Calculated properties

| Formula | Symmetry | Method | Average Bader volume per La atom [Å³] | Average Bader volume per Mg atom [Å³] | Average Bader volume per Pt atom [Å³] | Average Bader volume per Ge atom [Å³] |
|---|---|---|---|---|---|---|
| LaMg2PtGe | I4mm, tetragonal | DFT-r2SCAN | 23.2 | 6.8 | 38.7 | 33.6 |